Simulation summary

At the LDA level, YPtBi in No. 216 (ε_biax = -3% in the (111) plane) (remark: without LO-TO splitting) shows a highest-frequency Γ mode without LO–TO splitting of 185 cm⁻¹.